| Crystal | System | Method | Remark | Result |
|---|---|---|---|---|
| dissociation of adsorbed Al(CH3CH(CH2)CH3)2I into adsorbed Al(CH3CH(CH2)CH3)I and CH3CH(CH2)CH3 on Al-terminated Al3Ti(110) | - | r2SCAN+rVV10//rev-vdW-DF2 | this method puts whole depositions too far uphill | reaction energy (each species adsorbed separately) -0.20 eV |
| H at an O vacancy site in amorphous Ga Zn oxide with Ga and Zn in the atomic ratio 2:1 | mean over sites | HSE06 | a learned potential made the glass; not checked against measurements; leaves out levels buried in the valence band, so may be too shallow; some of its traps are shallow in r2SCAN, and may ionise in a larger cell | filled Kohn-Sham defect level relative to the conduction band minimum (charge -1) -1.74 eV |
| perovskite BaTiO3 | (001) film at +3% biaxial strain, space group Amm2, pseudocubic axes a ≤ b | LDA | the same calculation in PBEsol on the r2SCAN+rVV10 structure missed its lab check | optical permittivity along a 5.55; optical permittivity along b 5.54; optical permittivity along c 6.17 |
| the reaction CH4* → CH3* + H* on Ru(0001) precovered with 5.9 I per nm² | 1.02 nm² cell | harmonic transition-state theory on rev-vdW-DF2 | this method missed its lab check on clean surfaces' barriers | log10 of the forward rate constant in s⁻¹ (200 °C) 3.5; log10 of the forward rate constant in s⁻¹ (300 °C) 4.7; log10 of the forward rate constant in s⁻¹ (400 °C) 5.5; log10 of the backward rate constant in s⁻¹ (300 °C, per site at unit coverages) 9.3; log10 of the reaction probability per collision from the gas (300 °C, if the layer doesn't block it) -5.8 |
| bare TiN(100) | W atom (bonded to 6 F, and to N of the surface) of intact adsorbed WF6, coverage 0.86 per nm² | RPBE ΔSCF on r2SCAN+rVV10 geometries | not checked against measurements; less sure for a transition metal in a compound | core-level W 4f7/2 binding-energy shift (relative to W bonded to 6 F in gaseous WF6, after adding the adsorbate-free surface's work function) -8.85 eV |
| zinc-doped ZrO2 in the polar Pca2_1 phase, Zn on 9.38% of cation sites with compensating V_O on 4.69% of O sites | stress-free, one quasi-random Zr29Zn3O61 cell, uniform polarization reversal with oxygen crossing the cation planes, through Pbcm | r2SCAN | not checked against measurements | switching barrier 140.5 meV per formula unit; energy of the reversed state relative to the start, with the dopants left in place 46.0 meV per formula unit; spontaneous polarization (half the charge switched along c) 69.3 μC/cm² |
| amorphous mixed oxide of indium, gallium and zinc in the atomic proportions 4:1:1 | O atom (bonded to 2 Ga and 1 Zn at 1.81 to 1.95 Å), defect-free, quenched sample 2 | r2SCAN with semicore states | such values missed their lab check; a learned potential made the glass | quadrupole coupling C_Q of ¹⁷O 5.37 MHz |
| gas-phase ligand-exchange TS for SiHCl3 + SiH2I2 → SiCl3I + SiH3I | singlet path | ωB97X-D3(BJ) | - | Si-H distance (forming bond) 1.63 Å; Si-H Mayer bond order (forming bond) 0.43 |